First-principles data

Calculations on MoCd30NaTe24Se8 (Cmm2) with r2SCAN+rVV10 yield a bulk modulus K of 43 GPa.
With r2SCAN, we obtain for Ga10Pt2Ni3 (R-3m) a bulk modulus K of 126 GPa.
Calculations on Y3La3Cs2Ge5Se7 (P1) with r2SCAN yield a bulk modulus K of 35 GPa.
With r2SCAN+rVV10, we obtain for Sn2AsTe (R3m) a bulk modulus K of 36 GPa.